DFT results

* the reaction HCHO* → HCO* + H* on Ru(0001) precovered with 2.9 tmm per nm², 1.02 nm² cell, tmm: trimethylenemethane: RPBE//rev-vdW-DF2 (remark: an adsorbed state may be short-lived) reverse reaction barrier with respect to separately adsorbed products 0.42 eV
* rock salt AlN with Be on 25% of the cation sites and Ge on 25% of the cation sites, stress-free, one quasi-random Al24Be12Ge12N48 cell: DFT-r2SCAN (remark: the same calculation in r2SCAN+rVV10 missed its lab check) total energy relative to the wurtzite structure 626.9 meV per formula unit
* the reaction Si2H6* → 2 SiH3* on Si-terminated tetragonal MoSi2(112) precovered with 2.4 (CH3)3CN per nm², 1.65 nm² cell: harmonic transition-state theory on r²SCAN+rVV10//rev-vdW-DF2 (remark: the same calculation in rev-vdW-DF2 missed its lab check on clean surfaces' barriers) log10 of the forward rate constant in s⁻¹ at 200 °C -2.3, log10 of the forward rate constant in s⁻¹ at 300 °C -0.1, log10 of the forward rate constant in s⁻¹ at 400 °C 1.5, log10 of the reverse rate constant in s⁻¹ at 300 °C, per site at unit coverages -5.0, log10 of the reactive uptake coefficient at 300 °C, excluding site blocking by the layer -12.5
* Hf$_{2}$Si$_{2}$O$_{5}$N$_{2}$ (amorphous), one Ar atom, site of lowest insertion energy in one supercell, nearest atom of the unperturbed glass 2.68 Å from its center, tightest contact Ar–O 2.84 Å: r²SCAN+rVV10 (remark: not checked against measurements; a learned potential made the glass) solution energy (relative to the free gas, negative if bound) 0.06 eV, solution-energy zero-point correction ΔE$_{ZPE}$ 0.02 eV
* 3C-silicon carbide, point defect Sc$_{\mathrm{Si}}$, total magnetization (μB): 1 for q = 0, 0 for q = -1: DD-r²SCAN mass-weighted atomic displacement between the relaxed 0 and -1 charge states 1.20 amu^½ Å, largest atomic displacement between the 0 and -1 charge states 0.16 Å
* α-quartz SiO$_{2}$(10$\bar{1}$0) with 7.6 vicinal silanols per nm² and adsorbed WF$_{6}$, molecular adsorption, coverage 0.76 nm⁻²: r²SCAN+rVV10 q$_{ads}$ (Bader, net) -0.02 e, adsorption-induced change in vacuum level, ΔE$_{vac}$ -0.05 eV
* La/H co-substituted polar orthorhombic ZrO$_{2}$, La at 6.25% of the cation sublattice and H at 3.12% of the anion sublattice, zero stress, one Zr$_{30}$La$_{2}$O$_{62}$H$_{2}$ SQS supercell, coherent switching, oxygen moving across the cation planes, Pbcm pathway: DFT (LDA) (remark: the same calculation in r2SCAN+rVV10 missed its lab check; real films switch at far lower fields) theoretical intrinsic coercivity from the steepest slope of the polarization-reversal path, forward 14.4 MV/cm, backward-switching intrinsic E$_{c}$, from the steepest gradient of the energy–polarization path 14.4 MV/cm
* Sn-doped tetragonal Hf$_{0.5}$Zr$_{0.5}$O$_{2}$ (P42/nmc) with 6.25% of the cation sites substituted, coherent with the (111) plane of the polar phase at -2% biaxial strain, in its own most stable orientation, one SQS supercell (Hf$_{15}$Zr$_{15}$Sn$_{2}$O$_{64}$): DFT-PBEsol (remark: not checked against measurements; the tetragonal cell is distorted, and is tetragonal only on average) orientationally averaged ε$_{∞}$ 5.17